DFT-PBEsol predicts that boron solute at the Σ9 (221)[1-10] coincidence-site-lattice symmetric tilt boundary in bcc molybdenum (Γ = 1/0.89 atoms/nm²) (remark: the same calculation in r2SCAN missed its lab check) has a segregation energy from an interstitial site in bulk Mo (negative if bound) (most stable site) of -2.90 eV.